## Al4PdLaGe2 (R-3m)
DFT-PBEsol results
density of electronic states g(E) within roughly 0.2 eV on either side of the Fermi level: 0.248 states/eV per atom
VRH shear modulus G: 44.77 GPa
Young's modulus (Voigt–Reuss–Hill average): 114.9 GPa
elastic stiffness coefficient c11: 154.6 GPa
elastic stiffness coefficient c12: 60.89 GPa
elastic stiffness coefficient c13: 52.41 GPa

## W2CrFe (Fm-3m)
WC results
remark: doubtful: the run may have ended in a false, metastable or unconverged electronic or spin state
density of electronic states g(E) within roughly 0.2 eV on either side of the Fermi level: 1.539 states/eV per atom